When Sr$_2$FeAuO$_6$ (No. 148) is calculated with r²SCAN+SOC (remark: not the ground state), the magnetic moment is 0.41 μB/atom.
When BiGa$_3$Te$_6$ (No. 160) (fixed BiSb$_3$Te$_6$ cell) is calculated with rVV10 (remark: without LO-TO splitting), the highest phonon wavenumber at q = 0 (without LO–TO splitting) is 148 cm⁻¹.
When Ni$_4$AgIn (No. 65) is calculated with LDA (VWN), the electronic density of states near the Fermi level (within about 0.2 eV) is 1.233 states/eV per atom.
When MgSe (No. 136) (under biaxial strain of -0.8% in the (100) plane) is calculated with PBEsol+D4, the low-frequency dielectric constant is 7.0.
When Al$_6$As$_5$Sb (No. 156) is calculated with r²SCAN, the softest optical mode frequency at q = 0 (negative if unstable) is 43.04 cm⁻¹, the κ$_l$,avg (300 K) is 48.99 W/m-K, the κ$_{lat}$ ⊥ c at 300 K is 58.61 W/m-K and the Tr(κ$_L$)/3 at 300 K with zero isotopic mass variance is 49.43 W/m-K.
We ran DSH on Al2GaB2P5 (Cm) and found that its calculated E$_{gap}$ is 1.22 eV.
When Ir$_4$Pd$_2$In$_5$Ga (No. 139) is calculated with PBEsol, the bulk elastic modulus is 181 GPa.
We ran SCAN on HgCuSe$_2$ (No. 156) (remark: doubtful: it includes the strain energy of another functional's geometry) and found that its enthalpy of formation is -0.11 eV atom⁻¹.
When BeCd$_2$S$_2$Se (No. 44) is calculated with PBEsol, the bulk elastic modulus is 66 GPa.
We ran LDA on CdZn4S5 (R3m) (remark: doubtful: it includes the strain energy of another functional's geometry) and found that its enthalpy of formation is -0.82 eV atom⁻¹.
We ran PBEsol on Hf$_8$AlPb$_3$ (No. 89) and found that its electronic density of states near the Fermi level (within about 0.4 eV) is 0.587 states/eV per atom, its G$_{VRH}$ is 65.65 GPa, its Young's modulus (Voigt–Reuss–Hill average) is 163.3 GPa, its max. Γ phonon freq. (computed cell) is 330.4 cm⁻¹, its Poisson's ratio from the Hill-averaged bulk and shear moduli is 0.243 and its v$_L$ (polycrystal) is 3.848 km s⁻¹.
We ran r²SCAN on ZrTiAu (No. 107) and found that its softest optical mode frequency at q = 0 (negative if unstable) is 107.8 cm⁻¹.